First-principles data

compound	case	method	remark	change in peak energy of the proposed reaction pathway from the clean surface, both referenced to the gas phase [eV]
reaction RhCp(CO)2* + H* → Rh(CO)2* + CpH* on Rh(111) precovered with 12.7 H per nm²	surface cell area 1.57 nm²	optB88-vdW//rev-vdW-DF2	the same calculation in rev-vdW-DF2 missed its lab check on clean surfaces' barriers; the barrier may be too high, as the path starts above the reactants' lowest state; the clean surface's value is doubtful; no saddle was found on the path; the clean surface's cell may differ in width	2.54